At the HSE06 with spin–orbit coupling level, the Ga0.5625In0.4375P–Al0.25In0.75P heterointerface, (001) orientation, at the in-plane lattice constant of In0.75Ga0.25P shows a band offset CBM(In0.75Al0.25P) − CBM(In0.4375Ga0.5625P) of 0.070 eV, a band offset VBM(In0.4375Ga0.5625P) − VBM(In0.75Al0.25P) of 0.245 eV, a calculated band gap E_g of Ga0.5625In0.4375P of 1.652 eV and a calculated band gap E_g of Al0.25In0.75P of 1.966 eV.
According to a dielectric-dependent hybrid with spin–orbit coupling, the β-Ga2O3–β-Al0.25In0.25Ga1.5O3 heterointerface, (001) orientation, at the in-plane lattice constant of β-Al0.25In0.25Ga1.5O3 has a band offset CBM(β-Al0.25In0.25Ga1.5O3) − CBM(β-Ga2O3) of 0.038 eV, a calculated band gap E_g of β-Ga2O3 of 4.896 eV and a calculated band gap E_g of β-Al0.25In0.25Ga1.5O3 of 4.929 eV.
According to HSE06 with spin–orbit coupling, Si0.9375Ge0.0625/Si0.71875Ge0.28125 on Si0.75Ge0.25(001) has a band offset CBM(Si0.71875Ge0.28125) − CBM(Si0.9375Ge0.0625) of 0.183 eV, a band offset VBM(Si0.9375Ge0.0625) − VBM(Si0.71875Ge0.28125) of -0.145 eV, a calculated band gap E_g of Si0.9375Ge0.0625 of 0.978 eV and a calculated band gap E_g of Si0.71875Ge0.28125 of 1.016 eV.
At the HSE06 with spin–orbit coupling level, CdSe/In0.0625Al0.9375As0.125Sb0.875 on Zn0.75Mg0.25Te(110) (remark: this method failed a lab check: barrier for electrons) shows a band offset CBM(In0.0625Al0.9375As0.125Sb0.875) − CBM(CdSe) of 1.300 eV.
At the HSE06 with spin–orbit coupling level, AlAs0.4375P0.5625/GaP on GaP(001) shows a band offset CBM(GaP) − CBM(AlAs0.4375P0.5625) of 0.580 eV, a band offset VBM(AlAs0.4375P0.5625) − VBM(GaP) of -0.234 eV, a calculated band gap E_g of AlAs0.4375P0.5625 of 1.872 eV and a calculated band gap E_g of GaP of 2.218 eV.
According to HSE06 with spin–orbit coupling, the Cd0.375Zn0.625S–MgS heterointerface, (110) orientation, at the in-plane lattice constant of GaAs has a band offset CBM(MgS) − CBM(Zn0.625Cd0.375S) of 0.978 eV, a band offset VBM(Zn0.625Cd0.375S) − VBM(MgS) of 0.993 eV, a calculated band gap E_g of Cd0.375Zn0.625S of 2.562 eV and a calculated band gap E_g of MgS of 4.532 eV.
According to HSE06 with spin–orbit coupling, the In0.25Al0.75As0.1875P0.8125–AlP0.6875As0.3125 heterointerface, (110) orientation, at the in-plane lattice constant of GaAs has a band offset CBM(AlAs0.3125P0.6875) − CBM(In0.25Al0.75As0.1875P0.8125) of -0.129 eV, a band offset VBM(In0.25Al0.75As0.1875P0.8125) − VBM(AlAs0.3125P0.6875) of 0.001 eV, a calculated band gap E_g of In0.25Al0.75As0.1875P0.8125 of 2.114 eV and a calculated band gap E_g of AlP0.6875As0.3125 of 1.986 eV.
At the HSE06 with spin–orbit coupling level, Ge/GaAs0.9375P0.0625 on GaAs(110) (remark: this method failed a lab check: barrier for electrons) shows a band offset CBM(GaAs0.9375P0.0625) − CBM(Ge) of 0.035 eV.